Simulation summary

According to DFT-PBEsol, TiSnO<sub>4</sub> (P6<sub>3</sub>mc, hexagonal) (remark: doubtful: the cell and its end members may not have kept one structure) has a ΔE<sub>mix</sub> vs. P63/mmc TiO<sub>2</sub> and P63/mmc SnO<sub>2</sub> of -37.56 meV per atom.